At the HSEsol level, tetragonal Na2ZnGe2Se6 in #140 shows a calculated minimum direct energy gap of 2.44 eV.

At the r2SCAN+rVV10 level, D022 niobium trialuminide in #139 shows an atomization energy per atom of 4.98 eV/atom.